r²SCAN+rVV10 predicts that a surface Ru atom (bonded to 9 Ru, and to S of the adsorbate; 1.2 Å below the adsorbate-free surface's top heavy atom) beside intact adsorbed PhSH on Ru(0001), with a quarter layer of O in hcp hollows (2×2) (coverage 0.99 per nm²) (remark: at best metastable, as a reacted form is lower) has a shortest bond length Ru-Ru of 2.60 Å, a longest bond length Ru-Ru of 2.72 Å and a bond length Ru-S (to the adsorbate) of 2.40 Å.